Calculated properties

ScMnPb [Pnma] by PET-OMat-S (machine-learned potential) (remark: without LO-TO splitting) -> highest zone-center phonon 194 cm⁻¹
Fe5Co6Ga [Immm] by MACE-MPA-0 (machine-learned potential) (remark: without LO-TO splitting) -> highest zone-center phonon 261 cm⁻¹
CaNiCoC2 [I-4m2] by HISS (remark: without LO-TO splitting) -> highest zone-center phonon 621 cm⁻¹
ZnCoAl4O8 [F-43m] by PET-OMat-S (machine-learned potential) (remark: without LO-TO splitting) -> highest zone-center phonon 742 cm⁻¹
Al6N3As2Sb [Cm] by PET-MAD-S 1.6 (machine-learned potential) (remark: without LO-TO splitting) -> highest zone-center phonon 722 cm⁻¹
BaSrO4 [C2/m] by GGA-PBEsol (remark: without LO-TO splitting) -> highest zone-center phonon 929 cm⁻¹
Pd2NiIn [P4/mmm] by HSE (remark: without LO-TO splitting) -> highest zone-center phonon 205 cm⁻¹
LiTaTe2 [P63/mmc] by GGA-PBEsol (remark: without LO-TO splitting) -> highest zone-center phonon 348 cm⁻¹
Ni2Ge2TeSe [P21] by PET-OMat-S (machine-learned potential) (remark: without LO-TO splitting) -> highest zone-center phonon 253 cm⁻¹
Cu2Au2In3Sn [Pmm2] by PET-OMat-S (machine-learned potential) (remark: without LO-TO splitting) -> highest zone-center phonon 165 cm⁻¹
K2MgCoH6 [P-3m1] by MACE-MPA-0 (machine-learned potential) (remark: without LO-TO splitting) -> highest zone-center phonon 1380 cm⁻¹
BaMnAs [P4/nmm] by SevenNet-0 (machine-learned potential) (remark: doubtful: it relaxed to a cell whose proportions differ from the given one's by over 8%; without LO-TO splitting) -> highest zone-center phonon 155 cm⁻¹